Cu at the coincidence interface of Mo(110) with N-terminated WC-type TaN(0001), most stable site, one solute atom per 1.05 nm², matched at 15:14 surface cells, rotated by 0.4°, TaN strained by 1.4% and -0.7%
functional: DFT-r2SCAN
remark: an idealized interface, with no sites tried inside the TaN
minimum Cu-Mo distance from the solute: 2.65 angstrom
Cu solute charge from Bader analysis: -0.43 e
Voronoi volume of the Cu solute: 15.7 Å3